Q: What does r2SCAN give for orthorhombic Mn₃As (010) in Cmcm?
A: The surface energy is 0.88 J/m².

Q: What does r2SCAN give for the (111) surface of FeSi-type OsSi in P213 (remark: may be polar)?
A: The surface energy is 2.54 J/m².

Q: What does r2SCAN+U give for rhombohedral CuFeO₃ (0001) in R3̄?
A: The surface energy is 1.17 J/m².

Task: estimate the PBEsol result for the (0001) surface of SbSiTe3 in R-3.
Answer: surface energy 0.05 J/m²

Task: estimate the r2SCAN result for the (101) surface of Na6ScTa3Si6O24 in P1.
Answer: surface energy 1.22 J/m²

Q: What does r2SCAN give for tetragonal AgCuAl₂Se₄ (102) in I4̄?
A: The surface energy is 0.49 J/m².

Task: estimate the r2SCAN result for chalcopyrite silver indium ditelluride (110).
Answer: surface energy 0.28 J/m²

Task: estimate the r2SCAN result for monoclinic Y₆C₂O₂N (101̄) in C2/m.
Answer: surface energy 1.05 J/m²

Task: estimate the r2SCAN result for rhombohedral ZrNb₂C₂ (011̄8) in R3̄m.
Answer: surface energy 2.34 J/m²

Task: estimate the r2SCAN+U result for 4H-Ba₀.₅Sr₀.₅MnO₃ (101̄2).
Answer: surface energy 1.28 J/m²

Q: What does r2SCAN give for rhombohedral Sc₅OsZn₄ (101̄1) in R3̄m?
A: The surface energy is 1.61 J/m².

Task: estimate the r2SCAN result for rhombohedral ThCo₃ (0001) in R3̄m.
Answer: surface energy 1.39 J/m²